DFT results

| formula | space group | system | method | remark | result |
|---|---|---|---|---|---|
| B2 TiCo | Pm-3m | Rh substituting for Ti, 1 in 16 | DFT-r2SCAN | - | electronic DOS in a window of about ±0.4 eV centered on the Fermi energy 0.683 states/eV per atom; spin polarisation in the vicinity of the Fermi level 42.00 %; net spin magnetic moment per cell 16.04 μ_B; maximum local spin moment 1.454 μ_B |
| MnMg₂Se₃ | Imm2 | (100) slab, slab thickness = 8.4 Å | HSE12 | not the ground state | IP 6.6 eV |
| Ti3Au4Al | I4/mmm | (100) surface, 4.4 Å film | PBEsol+SOC | - | surface energy γ 1.5 J/m^2 |
| Al₅Pd₄Co | P4/mmm | - | DFT-r2SCAN | - | electronic DOS in a window of about ±0.2 eV centered on the Fermi energy 0.286 states/eV per atom; spin polarisation in the vicinity of the Fermi level 4.77 %; G_VRH 70.78 GPa; E_VRH 186.6 GPa; C11 232.0 GPa; C12 138.1 GPa |
| TiHf₂Mg₂ | I4/mmm | - | DFT-r2SCAN | - | electronic DOS in a window of about ±0.4 eV centered on the Fermi energy 0.715 states/eV per atom |
| GaZr₃O | Cmcm | (100) slab, slab thickness = 5.2 Å | DFT-r2SCAN | - | surface energy γ 1.9 J/m^2 |
| GaKH₂ | Cmcm | (001) slab, slab thickness = 9.0 Å | PET-OMat-S (machine-learned potential) | - | surface energy γ 0.5 J/m^2 |
| Sn₄CrSe₈ | R-3m | neutral vacancy on the Se sublattice (V_Se) (3-fold site), calculated in a cell of 26 atoms | HSE12s | - | net spin magnetic moment per cell 4.306 μ_B; maximum local spin moment 3.038 μ_B |
| Pb2STe | R-3m | - | DFT-HSE06 | - | theoretical widest DOS gap near the Fermi level EF 0.948 eV; theoretical gap between the highest occupied and lowest unoccupied levels 0.948 eV |
| InScN₂ | Pmma | (100) slab, slab thickness = 11.3 Å | DFT-r2SCAN | doubtful: the gap is so narrow that the bands may be crossed or inverted | theoretical minimum direct energy gap 0.086 eV |
| CsNa2F3 | Immm | (010) surface, 9.1 Å film | r2SCAN+SOC | - | surface energy γ 0.3 J/m^2 |
| GaZn₂AuSr | I4mm | neutral Au-on-Zn antisite defect (Au_Zn), calculated in a cell of 25 atoms | optB88-vdW | - | electronic DOS in a window of about ±0.4 eV centered on the Fermi energy 0.457 states/eV per atom |
| VHfS₂Se₂ | - | neutral vacancy on the Hf sublattice (v_Hf) in a sheet, 36-atom cell, chemical potentials of the pure elements | SevenNet-l3i5 (machine-learned potential) | - | E_f 6.4 eV |
| CsCaBr₃ (cesium calcium bromide) | Cmcm | (100) slab, slab thickness = 4.3 Å | vdW-DF3-opt1 | - | theoretical E_gap 4.2 eV |
| Au₄AgMgCa | I-4m2 | - | DFT (LDA) | doubtful: it includes the strain energy of another functional's geometry | mixing energy relative to CaMgAg₅ and CaMgAu₅ in the I-4m2 structure -39.83 meV per atom |
| NiRb₃F₇ | P4/mbm | - | DFT-HSE06 | - | theoretical widest DOS gap near the Fermi level EF 3.054 eV; theoretical gap between the highest occupied and lowest unoccupied levels 3.054 eV |
| V3C2Si | P63/mmc | As substituting for Si, 1 in 8 | r2SCAN+SOC | - | electronic DOS in a window of about ±0.4 eV centered on the Fermi energy 0.676 states/eV per atom |
| Al₂GaIn₃P₆ | C222 | - | PET-OMAD-S (machine-learned potential) | - | volume per atom 23 Å3/atom |
| Co₄FeCr | P-1 | - | MACE-MPA-0 (machine-learned potential) | - | formation energy 0.0 eV atom⁻¹ |
| MoK₂O₃S | C2/m | neutral vacancy on the O sublattice (V_O) (2-fold site), calculated in a cell of 28 atoms | DFT-HSE06 | - | theoretical widest DOS gap near the Fermi level EF 2.287 eV; theoretical gap between the highest occupied and lowest unoccupied levels 2.287 eV |
| Mo3Rh | Pm-3n | - | DFT-PBEsol | - | volume per atom 15 Å3/atom |
| Ga₂TiHf | P4/mmm | Mo substituting for Hf (Mo_Hf), substituted fraction x = 1/8 | DFT-HSE06 | - | electronic DOS in a window of about ±0.4 eV centered on the Fermi energy 0.445 states/eV per atom |
| Rh3Cu | I4/mmm | Ag substituting for Cu, 1 in 8 | DFT-r2SCAN | - | electronic DOS in a window of about ±0.4 eV centered on the Fermi energy 1.163 states/eV per atom |
| CrBaS₃ | P6₃/mmc | (10-10) slab, slab thickness = 22.8 Å | DFT-r2SCAN | - | theoretical E_gap 0.0 eV |